Calculated properties

Ta5Nb3Mn4In4 (space group I4mm, No. 107) was studied in PBEsol, where its formation energy equals -0.02 eV/atom. The (100) surface of Pb5S3SeTe (space group Imm2, No. 44) (film thickness 8.5 Å) was studied in GAM, where its ionization energy equals 4.09 eV. Within HSE06, the (100) surface of Sr2ZnPAs (space group Cmc2_1, No. 36) (film thickness 4.2 Å) (remark: doubtful: it includes the strain energy of another functional's geometry) is found to have a surface energy of 0.80 J/m2. Within r2SCAN, CsPbSe3 (space group P-1, No. 2) is found to have a volume of 38.7 Å³/atom. The (11-20) surface of Pd2CuIn (space group P3m1) (4.4 Å film) was studied in r2SCAN, where its mean distance to the nearest neighbour equals 2.566 Å, its distance between the film's outermost nuclei equals 3.739 Å and its shortest distance between two atoms equals 2.374 Å. Within HSE06, a neutral Cu interstitial in SrRhO6I (space group P312) (27-atom cell, from the pure elements) (remark: doubtful: it includes the strain energy of another functional's geometry) is found to have a formation energy of 3.07 eV. Within r2SCAN, MgScGa (space group P31m, No. 157) is found to have a lattice constant a of 6.992 Å and a lattice constant c of 4.227 Å. Within PBEsol, the (001) surface of TaRh (space group Pmma, No. 51) (film thickness 14.3 Å) is found to have a mean distance to the nearest neighbour of 2.692 Å, a distance between the film's outermost nuclei of 13.35 Å and a shortest distance between two atoms of 2.633 Å. Within rVV10, a 2D slab of Hf3TiS3Se5 (space group Pm, No. 6) (1L) is found to have an ionization energy of 5.73 eV. A Zn dopant on a Ga site (ZnGa) (site 4 of 7) in Ga7AlP2As6 (space group R3m, No. 160) (site fraction 1/21) was studied in PBEsol, where its calculated widest gap near the Fermi level equals 0.717 eV and its calculated gap between filled and empty levels equals 0.000 eV. Within r2SCAN, the (11-20) surface of wurtzite magnesium sulfide (film thickness 18.1 Å) is found to have an electron affinity of 2.63 eV. Within MACE-MPA-0 (machine-learned potential), Li substituting for Pt in PtTe (space group P63/mmc) (1 in 16) is found to have a substitution energy of -1.14 eV. Within r2SCAN, SnGe4C (space group I-4m2) is found to have a lattice constant a of 3.843 Å and a lattice constant c of 16.75 Å. An In dopant on a Mg site (InMg) in MgLa2Ir3Ge4 (space group P-4m2, No. 115) (site fraction 1/4) was studied in r2SCAN, where its lattice constant a equals 4.336 Å, its lattice constant c equals 10.39 Å, its mean distance from the doped site to its 4 nearest neighbours equals 2.676 Å and its change in volume per atom equals 0.449 %. An As dopant on a Ge site (AsGe) (site 2 of 8) in Sn7SiGe8 (space group P1, No. 1) (site fraction 1/16) was studied in HSE06 (remark: doubtful: the cell isn't fully relaxed), where its calculated gap between filled and empty levels equals 0.000 eV. GeN3Br (space group P2_1/m, No. 11) was studied in PBEsol, where its mean distance from Ge to its 5 nearest neighbours equals 2.606 Å. A neutral N interstitial (N(i)) in Hf5NiSb3 (space group P6_3/mcm, No. 193) (36-atom host supercell) was studied in PBEsol, where its density of states within about 0.4 eV of the Fermi level equals 0.578 states/eV per atom. cadmium selenide (CdSe) (space group C2, No. 5) was studied in PBEsol, where its lattice constant a equals 7.286 Å, its lattice constant b equals 4.208 Å, its lattice constant c equals 9.748 Å, its density equals 6.381 g/cm³, its mean distance to the nearest neighbour equals 2.652 Å and its mean distance from Se to its 4 nearest neighbours equals 2.658 Å. Measurements on CdSe (hexagonal 6mm, P63mc) find a density of 5684 kg/m³. Within r2SCAN+D3(BJ), an Ag dopant on a Mg site (AgMg) in Li2MgCdBi2 (space group P-4m2, No. 115) (site fraction 1/4) (remark: doubtful) is found to have a net spin moment of the cell of 0.407 μB and a largest spin moment on one atom of 0.039 μB. The (100) surface of Hg2SnSiAs4 (space group I-4) (6.0 Å film) was studied in HISS, where its electron affinity equals 3.80 eV. Sn substituting for Ge (6-fold site) in BaGe7P12 (space group R-3) (1 in 14) was studied in r2SCAN, where its lattice constant a equals 12.79 Å, its lattice constant c equals 9.356 Å, its mean distance from the doped site to its 6 nearest neighbours equals 2.690 Å and its change in volume per atom equals 1.221 %. Within PBEsol+SOC, CoPt2 (space group Cmcm, No. 63) is found to have a net magnetic moment of 0.80 μB/atom. Within MS1, the (010) surface of In5NP3As (space group Cm, No. 8) (film thickness 4.0 Å) is found to have an ionization energy of 5.54 eV. Within r2SCAN, AuCu5Sn6 (space group P-3m1, No. 164) is found to have a density of states within about 0.4 eV of the Fermi level of 0.313 states/eV per atom. Within r2SCAN, the (111) surface of dinickel boride (Ni2B) (space group Fm-3m, No. 225) (film thickness 8.3 Å) is found to have a surface energy of 1.94 J/m2. Within HSE06, a neutral Ga vacancy (8-fold site) in Sr2MgPt4Ga3 (space group P-4m2) (40-atom cell) is found to have a density of states within about 0.4 eV of the Fermi level of 0.341 states/eV per atom. Within LDA, Ti2WCo3Al2Ge (space group Pm, No. 6) is found to have a density of states within about 0.4 eV of the Fermi level of 0.780 states/eV per atom. Within HSE12s, a neutral Cu vacancy (site 1 of 2) in CaMg6Cu6 (space group C2/m) (26-atom cell) is found to have a density of states within about 0.4 eV of the Fermi level of 0.341 states/eV per atom. Within PBEsol, a Hg dopant on an Ag site (HgAg) (site 2 of 2) in BaAg2SnS3Se (space group P1, No. 1) (site fraction 1/8) is found to have a calculated widest gap near the Fermi level of 0.381 eV and a calculated gap between filled and empty levels of 0.000 eV. A slab cut parallel to the (100) plane of PdCu3 (about 7 Å thick, with cadmium in place of the outermost copper) was studied in SG4, where its work function equals 3.89 eV. CaPdNiP2 (space group I-4m2) was studied in LDA (remark: doubtful: it includes the strain energy of another functional's geometry), where its formation energy equals -0.92 eV/atom. The (110) surface of Sr2OsH6 (space group Fm-3m) (8.0 Å film) was studied in TASK, where its ionization energy equals 3.54 eV.